NiO$_2$ [Fd$\bar{3}$m, #227] by r2SCAN+U, Reuss's bound at 300 K → Reuss bound on the bulk modulus at T = 300 K calculated with r²SCAN+U 119.3 GPa
Pt$_2$TiO$_6$ [Pbcn, #60] by r2SCAN+U, Reuss's bound at 300 K → Reuss bound on the bulk modulus at T = 300 K calculated with r²SCAN+U 227.7 GPa
LaTiRuO$_6$ [P6$_3$22, #182] by r2SCAN+U, Reuss's bound at 300 K → Reuss bound on the bulk modulus at T = 300 K calculated with r²SCAN+U 144.5 GPa
BaMn$_2$O$_3$ [Immm, #71] by r2SCAN+U, Reuss's bound at 300 K → Reuss bound on the bulk modulus at T = 300 K calculated with r²SCAN+U 105.4 GPa